Simulation summary

According to DFT-PBE, monoclinic manganese diiodide (MnI2) (space group C2/m, No. 12) (uniaxially strained by +1.6% along [010]) has a maximum local spin moment of 4.227 μ_B. Measurements on unstrained MnI2 (hexagonal, P-3m1) find an ordered moment of 4.6 μB (for Mn, neutron diffraction).